DFT results

crystal, method, remark, result, experiment
Re(0001) deposited on rhombohedral perovskite-structured LaAlO₃(101̄0), r2SCAN+rVV10 with HSE06 band edges, -, electron injection barrier 1.84 eV, -
film of HfIr₃(100) (Pm3̄m) on BaTiO₃(100) (Amm2), r2SCAN+rVV10 with HSE06 band edges, this method failed a lab check: a barrier's change between two metals on one substrate, electron injection barrier 0.417 eV; hole injection barrier 3.10 eV, -
film of LaZn₅(101̄0) (P6/mmm) on BaSb₂O₆(101̄2) (P3̄1m), r2SCAN+rVV10 with HSE06 band edges, this method failed a lab check: a barrier's change between two metals on one substrate, electron injection barrier 0.154 eV; hole injection barrier 4.71 eV, -
"film of Ni₂Ge(001) (Pnma) on YOF(011̄2) (R3̄m), lattice match 2", r2SCAN+rVV10 with HSE06 band edges, this method failed a lab check: a barrier's change between two metals on one substrate, electron injection barrier 2.96 eV; hole injection barrier 3.70 eV, -
1L-PtSe₂/RhTe₂ interface, r2SCAN+rVV10 with HSE06 band edges, "this method failed a lab check: a barrier's change between two contacts, against spectra", electron injection barrier 0.832 eV; hole injection barrier 0.910 eV, -
film of Hf(0001) (P6₃/mmc) on Ba₃V₂O₈(0001) (R3̄m), r2SCAN+rVV10 with HSE06 band edges, this method failed a lab check: a barrier's change between two metals on one substrate, electron injection barrier 0.504 eV; hole injection barrier 4.84 eV, -
Pmmn Cu3Sn(001) on Cmc21 SrBi2Ta2O9(110), r2SCAN+rVV10 with HSE06 band edges, this method failed a lab check: a barrier's change between two metals on one substrate, electron injection barrier 0.875 eV; hole injection barrier 2.86 eV, -
film of Al(110) (Fm3̄m) on BaBiO₃(101̄) (C2/m), r2SCAN+rVV10 with HSE06 band edges, this method failed a lab check: a barrier's change between two metals on one substrate, electron injection barrier -0.329 eV; hole injection barrier 0.917 eV, -
Cd₂SeTe(110)–NiGe interface, r2SCAN with HSE06 band edges, this method failed a lab check: a barrier's change between two contacts on one III–V crystal; this method failed a lab check: a barrier's change between two nitrides or other such compounds on Si or Ge, electron injection barrier 0.00602 eV; hole injection barrier 1.09 eV, -
"film of RuB₂(110) (Pmmn) on CaZn₂P₂(0001) (P3̄m1), lattice match 3", r2SCAN+rVV10 with HSE06 band edges, this method failed a lab check: a barrier's change between two metals on one substrate, electron injection barrier 0.685 eV; hole injection barrier 0.812 eV, -
Pb(111) deposited on B-type pentoxide-structured Nb₂O₅(111), r2SCAN+rVV10 with HSE06 band edges, -, electron injection barrier 0.511 eV, -
film of ThRh₃(110) (Pm3̄m) on SrCuAs(101̄2) (P6₃/mmc), r2SCAN+rVV10 with HSE06 band edges, this method failed a lab check: a barrier's change between two metals on one substrate, electron injection barrier 0.543 eV; hole injection barrier -0.0189 eV, -
"film of LaPd₃(111) (Pm3̄m) on LaYO₃(110) (Pnma), lattice match 2", r2SCAN+rVV10 with HSE06 band edges, this method failed a lab check: a barrier's change between two metals on one substrate, electron injection barrier 3.14 eV; hole injection barrier 3.22 eV, -
Fm-3m Rh(111) on Fm-3m Cs2SnCl6(111), r2SCAN+rVV10 with HSE06 band edges, this method failed a lab check: a barrier's change between two metals on one substrate, electron injection barrier 0.692 eV; hole injection barrier 3.23 eV, -
Ta(110) on SrHfO3(001) (orthorhombic perovskite structure), r2SCAN+rVV10 with HSE06 band edges, -, electron injection barrier 1.46 eV, -
film of Pd(110) (Fm3̄m) on BaSiN₂(010) (Cmce), r2SCAN+rVV10 with HSE06 band edges, this method failed a lab check: a barrier's change between two metals on one substrate, electron injection barrier 3.07 eV; hole injection barrier 1.07 eV, -
4H-SiC with a NbTaO₅ overlayer, r2SCAN with hybrid band edges, a learned potential made the glass; this method failed a lab check: barrier for electrons, band offset CBM(insulator) − CBM(semiconductor) 0.0540 eV, -
film of Pd₅B₂(100) (C2/c) on GeO₂(101̄0) (P3₁21), r2SCAN+rVV10 with HSE06 band edges, this method failed a lab check: a barrier's change between two metals on one substrate, electron injection barrier 2.01 eV; hole injection barrier 3.42 eV, -
film of Re(0001) (P6₃/mmc) on LiOH(001) (P4/nmm), r2SCAN+rVV10 with HSE06 band edges, this method failed a lab check: a barrier's change between two metals on one substrate, electron injection barrier 2.05 eV; hole injection barrier 4.14 eV, -
Sn(100) deposited on rock salt-structured LiF(001), r2SCAN+rVV10 with HSE06 band edges, -, electron injection barrier 6.26 eV, -
4H-SiC with an Al₀.₆Hf₀.₄O₁.₇ overlayer, r2SCAN with hybrid band edges, a learned potential made the glass; this method failed a lab check: barrier for electrons, band offset CBM(insulator) − CBM(semiconductor) 0.945 eV, -
RuAl(110) deposited on rock salt-structured SrO(001), r2SCAN+rVV10 with HSE06 band edges, -, electron injection barrier 1.77 eV, -
Fd-3m LiZn(100) on P42/mnm TiO2(100), r2SCAN+rVV10 with HSE06 band edges, this method failed a lab check: a barrier's change between two metals on one substrate, electron injection barrier 0.468 eV; hole injection barrier 2.91 eV, -
1L-ZrS₂/IrO₂(110) interface, r2SCAN+rVV10 with HSE06 band edges, "this method failed a lab check: a barrier's change between two contacts, against spectra", electron injection barrier 0.853 eV; hole injection barrier 1.13 eV, -
"Fm-3m Au(111) on P42/mnm SnO2(100), fit 3", r2SCAN+rVV10 with HSE06 band edges, this method failed a lab check: a barrier's change between two metals on one substrate, electron injection barrier -0.200 eV; hole injection barrier 3.05 eV, "Au on SnO2: Schottky barrier for electrons = 0.98 eV (298 K, photoresponse)"
film of Ti₃SiC₂(0001) (P6₃/mmc) on InP(111)B (F4̄3m), r2SCAN+rVV10 with HSE06 band edges, this method failed a lab check: a barrier's change between two metals on one substrate, electron injection barrier 0.154 eV; hole injection barrier 1.23 eV, -
"film of Ca(100) (Fm3̄m) on MgGeP₂(001) (I4̄2d), lattice match 3", r2SCAN+rVV10 with HSE06 band edges, this method failed a lab check: a barrier's change between two metals on one substrate, electron injection barrier 0.315 eV; hole injection barrier 1.77 eV, -
Pmmn Cu3Al(001) on P4/nmm SrHCl(001), r2SCAN+rVV10 with HSE06 band edges, this method failed a lab check: a barrier's change between two metals on one substrate, electron injection barrier 2.01 eV; hole injection barrier 3.03 eV, -
film of NbGa₃(001) (I4/mmm) on Ca₃WO₆(010) (P2₁/c), r2SCAN+rVV10 with HSE06 band edges, this method failed a lab check: a barrier's change between two metals on one substrate, electron injection barrier 0.479 eV; hole injection barrier 4.14 eV, -
1L-GaSe/Pt₃Sn(111) interface, r2SCAN+rVV10 with HSE06 band edges, "this method failed a lab check: a barrier's change between two contacts, against spectra", electron injection barrier 0.936 eV; hole injection barrier 2.05 eV, -
film of TiN(100) (Fm3̄m) on Zn₂V₂O₇(021) (C2/m), r2SCAN+rVV10 with HSE06 band edges, this method failed a lab check: a barrier's change between two metals on one substrate, electron injection barrier 0.264 eV; hole injection barrier 3.19 eV, -
"film of Al(111) (Fm3̄m) on RuGa₂(111) (Fddd), lattice match 3", r2SCAN+rVV10 with HSE06 band edges, this method failed a lab check: a barrier's change between two metals on one substrate, electron injection barrier 0.794 eV; hole injection barrier -0.205 eV, -